compound & symmetry & case & functional & remark & result \\
\hline
RaB2PbO6 & R-3 & neutral F interstitial, 30-atom cell & DFT-r2SCAN & - & net spin moment of the cell 1 μB; largest spin moment on one atom 0.116 μB \\
rhombohedral Ru6NiAl7 & #148 & mercury incorporated on the aluminum sublattice (next to 2 Ni and 6 Ru), substituted fraction x = 1/14 & DFT (LDA) & doubtful: it includes the strain energy of another functional's geometry & substitution energy 3.0 eV \\
Co3Pt4Ni & I4/mmm & (100) surface, 7.5 Å film & DFT-r2SCAN & - & mean distance to the nearest neighbour 2.599 Å; distance between the film's outermost nuclei 5.716 Å; shortest distance between two atoms 2.592 Å \\
tetragonal TaNb2Ge2 & #127 & (100) slab, thickness t = 10.2 Å & DFT-r2SCAN & - & work function 4.3 eV \\
hexagonal Nb4NiInC2 & #187 & (11-20) slab, thickness t = 7.8 Å & DFT-r2SCAN & - & density of states within about 0.2 eV of the Fermi level 0.507 states/eV per atom \\
cubic La3Se4 & #220 & phosphorus incorporated on the selenium sublattice, with 6.25% phosphorus & DFT-PBEsol & - & density of states within about 0.4 eV of the Fermi level 0.626 states/eV per atom \\
Mn3Fe4 & I4/mmm & (101) surface, 8.2 Å film & r2SCAN+rVV10 & - & calculated band gap 0.0 eV \\
TaNiAgAl & F-43m & Au substituting for Ni, 1 in 8 & MACE-MPA-0 (machine-learned potential) & - & substitution energy 0.4 eV \\
rhombohedral CsLaTe2 & #166 & - & PET-OMat-S+D3(BJ) (machine-learned potential) & - & elastic constant C44 18.07 GPa; Poisson's ratio (Hill average) 0.272; longitudinal speed of sound in a polycrystal 2.948 km/s; transverse speed of sound in a polycrystal 1.651 km/s; elastic Debye temperature 157.1 K \\
tetragonal KAgF4 & #140 & neutral vacancy on the potassium sublattice, 24 atoms/cell & PBEsol+D3(BJ) & - & net spin moment of the cell 0.989 μB; largest spin moment on one atom 0.097 μB \\
orthorhombic Cr2O3 & #71 & (010) slab, thickness t = 3.9 Å & PBEsol+U & not the ground state & net magnetic moment 1.2 μB/atom \\
monoclinic Y2Cu2O5 & #12 & (100) slab, thickness t = 22.9 Å & OFR2 & doubtful: it includes the strain energy of another functional's geometry & surface energy 0.8 J/m2 \\